DFT results

Crystal  Space group  System  measured  Functional  Remark  CBM depth below vacuum [eV]
In2O3(010) surface  Pbcn  d_slab = 11.2 Å  In2O3 (Ia-3): electron affinity 4.5 eV  vdW-DF-cx  -  6.2
NaAgH2F4  C2/m  (010) surface, 8.8 Å film  -  PBEsol  -  3.1
tetragonal LaOCl  P4/nmm  (100) surface, 10.3 Å film  -  WC  -  1.5
orthorhombic CaH2(010) surface  -  d_slab = 8.8 Å  -  SCAN  -  1.0
beta-Si3N4(0001) surface  -  d_slab = 5.8 Å  Si3N4 (amorphous): electron affinity 2 eV  PBE  -  3.8
PbSnO2  P4/nmm  freestanding sheet, N = 4 layers  -  PBE+D3(BJ)  -  2.6
GaNbO4  C2/m  (110) surface, 10.8 Å film  -  HSE06@PBE  -  3.0
Mg2SO(110) surface  P4/mmm  d_slab = 9.7 Å  -  PBE0@PBE  -  1.8
ordered In0.5Ga0.5As(11-20) surface  P3m1  d_slab = 8.4 Å  -  HSE03  -  3.8
GaAsP2Se6  R3  freestanding sheet, N = 4 layers  -  r2SCAN+rVV10  doubtful  4.4
ordered In0.5Ga0.5Te  P6_3mc  freestanding sheet, N = 2 layers  -  r2SCAN+rVV10  doubtful  4.0
GeSi2N4  P21/m  (010) surface, 5.9 Å film  -  HSE06  -  4.2